formula & symmetry & functional & highest polar longitudinal frequency [cm-1] \\
\hline
K$_2$CdSe$_2$O$_6$ & R$\bar{3}$m & r2SCAN & 822 \\
manganese uranate & Imma & r²SCAN+U and HSE06 & 778 \\
ZnLaAsO & R$\bar{3}$m & r2SCAN & 525 \\
SnHg$_2$SiP$_4$ & I$\bar{4}$ & r2SCAN & 463 \\